- Co1 F6 Hg1 Ni1 (space group P-31c, No. 163): r2SCAN+U computed minimum direct energy gap 1.78 eV, computed band-gap energy (incl. SOC) 1.75 eV
- Ba1 Hg2 Rb2 S4 (space group C2/m, No. 12): r2SCAN+rVV10 shifted to the HSE06 gap principal refractive index at 589 nm (19° from a) 2.38, index of refraction at 589 nm for light polarized 40° from the c-axis 2.57, index of refraction for b-polarized light (589 nm) 2.65
- Ga2 Mg5 Zn1 (space group P6<sub>3</sub>/mmc, No. 194): r²SCAN C<sub>abs</sub>/V of a small sphere in water (400–700 nm) 6.2 μm²/μm³, C<sub>abs</sub>/V of a small sphere in water (700–1350 nm) 3.6 μm²/μm³
- Ca1 La1 Rh4 (space group F-43m, No. 216): r²SCAN V<sub>zz</sub>(Ca) 0.00 ×10²¹ V/m², V<sub>zz</sub>(La) 0.00 ×10²¹ V/m², V<sub>zz</sub>(Rh) -5.11 ×10²¹ V/m², asymmetry parameter η of the Rh EFG tensor 0.00
- Am2 O6 Pu1 (space group P-3m1, No. 164): r2SCAN+U saturation magnetisation μ_0M_s 1.39 T, spin polarisation at the Fermi level 100 %
- V6Mo5Si (space group Immm): r²SCAN DOS at E<sub>F</sub> 0.60 per eV per atom
- BaCa2SbP (space group P4mm): r2SCAN + SOC valence-band spin-splitting energy 0.00 meV, conduction-electron spin splitting 0.00 meV
- La1 O6 Sr2 W1 (space group P-1, No. 2): r2SCAN+U ΔH<sub>f</sub> -3.0 eV per atom
- C<sub>6</sub>H<sub>4</sub>Cl<sub>2</sub>N<sub>2</sub>NiO (space group P2/c, No. 13): r2SCAN+rVV10 minimum C–H interatomic distance 1.08 Å, minimum C–N interatomic distance 1.32 Å, minimum O–N interatomic distance 1.36 Å, minimum Ni–N interatomic distance 2.08 Å, minimum Ni–Cl interatomic distance 2.38 Å
- Ga3 Rh1 Sc4 (space group P4/mmm, No. 123): r²SCAN real permittivity ε′ at 633 nm -0.80, imaginary part of the relative permittivity at 633 nm 23
- Al2 Mn1 Mo1 (space group P4mm, No. 99): r²SCAN average volume of molybdenum atoms by Bader partitioning 18.7 Å^3, average volume of manganese atoms by Bader partitioning 15.8 Å^3, average volume of aluminum atoms by Bader partitioning 9.9 Å^3
- CaLaNi2In4 (space group Amm2): r²SCAN imaginary part of the interband dielectric function at 3 eV 14, imaginary part of the interband dielectric function at 5 eV 6.6
- Li3 Pu2 S6 Y1 (space group C2/m, No. 12): r2SCAN shifted to the HSE06 gap long-wavelength refractive index 2.33, electronic contribution to the dielectric constant 5.43, refractive index at 589 nm 2.48, birefringence Δn at long wavelengths 0.207, Δn at 589 nm 0.302, photon energy at which the direct absorption coefficient reaches 1 μm⁻¹ 2.49 eV
- Ga2 Mg1 Rh1 (space group P2<sub>1</sub>/c, No. 14): r²SCAN atomic volume 16 Å3/atom
- Ag1 Bi5 Sr8 (space group I-4, No. 82): r2SCAN+rVV10 computed spin-orbit-corrected direct band-gap energy 0.76 eV
- In2SbP (space group Cm): r2SCAN+rVV10 bulk modulus divided by modulus of rigidity 2.07, longitudinal sound velocity 4.16 km s⁻¹, transverse elastic wave velocity v<sub>t</sub> 2.26 km s⁻¹, average speed of sound 2.52 km s⁻¹, Debye temperature 242 K, minimal lattice thermal conductivity (k<sub>min</sub>) 0.50 W/m-K
- Ca3 Eu1 Mn2 O8 (space group P4mm, No. 99): r2SCAN+U DOS at E<sub>F</sub> 0.41 per eV per atom
- Pd5 Rh1 (space group Cmmm, No. 65): r²SCAN imaginary part of the interband dielectric function at 3 eV 10, imaginary part of the interband dielectric function at 5 eV 4.9
- Fr1 I4 Rb3 (space group Cmmm, No. 65): r2SCAN+rVV10 V<sub>zz</sub>(Fr) 3.07 ×10²¹ V/m², asymmetry parameter η of the Fr EFG tensor 0.83
- La1 Si1 Zn1 (space group P-6m2, No. 187): r²SCAN atomic volume 23 Å3/atom
- (NH<sub>3</sub>OH)C<sub>3</sub>H<sub>2</sub>O<sub>2</sub>N<sub>9</sub> (space group P1, No. 1): r2SCAN+rVV10 effective hole mass 20° away from the [11−1] direction 1.3 m₀, valence-band hole effective mass at an angle of 13° to a 2.2 m₀, effective hole mass 16° away from the [1−1−1] direction 6.0 m₀
- Ce1 K3 Pr2 Se6 (space group C2/m, No. 12): r2SCAN+rVV10 atomic volume 31 Å3/atom
- Ac1 In2 Mg2 (space group I4/mmm, No. 139): r²SCAN computed bandgap energy 0.0 eV
- Li2 Sr2 Te5 U1 (space group C2/m, No. 12): r2SCAN+rVV10 V<sub>zz</sub>(Li) 0.078 ×10²¹ V/m², asymmetry parameter η of the Li EFG tensor 0.80, modulus of the lithium nuclear quadrupole coupling e²Qq/h 0.076 MHz, highest pure quadrupole resonance frequency of lithium 0.042 MHz, V<sub>zz</sub>(Sr) 2.74 ×10²¹ V/m², asymmetry parameter η of the Sr EFG tensor 0.39
- Au1 Sb1 Se3 Sr1 (space group P2<sub>1</sub>/m, No. 11): r2SCAN+rVV10 average volume of strontium atoms by Bader partitioning 18.5 Å^3, average volume of gold atoms by Bader partitioning 23.5 Å^3, average volume of antimony atoms by Bader partitioning 22.4 Å^3, average volume of selenium atoms by Bader partitioning 29.3 Å^3
- MgPd2Zn (space group P4/mmm): r²SCAN absorptive part ε<sub>2</sub> of the interband dielectric function averaged from 800 to 2500 nm 18
- Fe2 Ir1 Pt6 (space group Fmmm, No. 69): r²SCAN ΔH<sub>f</sub> -0.2 eV per atom
- KPrGeS4 (space group P21): r2SCAN+rVV10 atomic volume 26 Å3/atom
- K2NpCl6 (space group C2/m): r2SCAN+U minimum Np–Cl interatomic distance 2.61 Å, minimum K–Cl interatomic distance 3.14 Å
- Sr2Rh4InSn3 (space group P-4m2): r²SCAN reflectance at 450 nm 52 %, reflectance at 550 nm 56 %, reflectance at 633 nm 59 %, reflectance at 650 nm 60 %
- Ba5Al5Sb (space group P-6m2): r²SCAN bulk resistivity times mean free path along the axis where the product is largest 174 ×10⁻¹⁶ Ω m²
- KOs(PO4)2 (space group R-3): r²SCAN site-averaged Os spin moment (incl. induced contributions) 3 μB